Computed values

DFT-PBEsol gives Al randomly substituted for Y in YAl (Cmcm) (c = 6.2/100 per lattice site, or 12% relative to Y sites only) (remark: even the perfect host changes shape in PBEsol, so it may not keep this structure; the lattice partly rebuilt itself on relaxing; a cell changed shape, which a film might not allow) a shortest Y–Y distance of 3.19 Å, a d_min(Y–Al) of 2.90 Å and a shortest Al–Al distance of 2.56 Å.